Benchmark for K2HfF6 (C2/c)

Density
- calculated, r²SCAN: 4.8 g/cm³
- calculated, r2SCAN0: 4.85 g/cm³
- calculated, PBEsol: 4.808 g/cm³
- calculated, r2SCAN+rVV10: 4.92 g/cm³
- lab: 4.76 g/cm³